Simulation summary

corundum (Al2O3), Al-site Ir (Ir(Al)), charge +3, spin 3/2, about C3 symmetry, nucleus: Al with 6 O at 1.78 to 2.12 Å, 2.92 Å from the atom with the most spin, mean of 3 alike by r2SCAN on HSE06 geometries -> quadrupole coupling eQVzz/h of ²⁷Al -4.22 MHz, net spin on the atom (in its Voronoi cell) 0.003 electrons
2H-AlN, Be-Y pair (Be(Al)–Y(Al)), charge 0, spin 1/2, about C1 symmetry, nucleus: Al with 4 N at 1.85 to 1.92 Å, 1.92 Å from the atom with the most spin by PBEsol on HSE06 geometries -> quadrupole coupling eQVzz/h of ²⁷Al -5.22 MHz, net spin on the atom (in its Voronoi cell) -0.001 electrons